| Crystal | Symmetry | experiment | Theory | Formation energy from the elements [eV atom⁻¹] |
|---|---|---|---|---|
| V₅Au | Cmmm, #65 | - | HSE06 | -0.06 |
| AuSn | P2₁/m, #11 | AuSn (nickel arsenide structure, P63/mmc): formation enthalpy -31 kJ/mol, or -0.16 eV/atom | r2SCAN | -0.10 |